DFT-LDA run on ZrO2 (polar orthorhombic Pca2₁) doped with Y on 12.5% of the cation sublattice and charge-balanced by vacancies on 3.12% of O sites, coherent with the (001) plane of the polar phase at 0% biaxial strain, in its own most stable orientation, one SQS supercell (Zr28Y4O62) (remark: not checked against measurements; a more distorted form of the stress-free polar phase is lower) finished: energy above the polar Pca2_1 film = 0.0 meV per formula unit
DFT (PBEsol) run on polar orthorhombic (Pca21) ZrO2, clamped to the polar phase's (101) plane at -3% biaxial strain, in its own lowest orientation (remark: not checked against measurements) finished: energy above the polar Pca2_1 film = 0.0 meV per formula unit
r2SCAN+rVV10 run on Sc-doped monoclinic HfO2 (P21/c) with Sc on 6.25% of cation sites and charge-compensating vacancies on 1.56% of O sites, coherent with the (001) plane of the polar phase at -1% biaxial strain, in its own most stable orientation, one SQS supercell (Hf30Sc2O63) (remark: not checked against measurements) finished: energy above the polar Pca2_1 film = -35.7 meV per formula unit
DFT-LDA run on antipolar orthorhombic (Pbca) Hf0.5Zr0.5O2 with Sc on 12.5% of the cation sites and compensating vacancies on 3.12% of the O sites, clamped to the polar phase's (111) plane at +2% biaxial strain, in its own lowest orientation, one quasi-random Hf14Zr14Sc4O62 cell (remark: not checked against measurements; the polar phase is strongly distorted) finished: energy above the polar Pca2_1 film = -6.4 meV per formula unit